Calculated properties

## CdI2-type tin diselenide
PBE+D3(BJ) results
lattice constant a: 3.835 Å
lattice constant c: 6.000 Å
density: 6.013 g/cm³
mean distance to the nearest neighbour: 2.727 Å
shortest distance from Se to its first shell of neighbours: 2.727 Å
longest distance from Se to its first shell of neighbours: 2.727 Å
observed: a = 3.799 Å (CdI2 type (C6)), density = 6.01 g/cm³ (trigonal)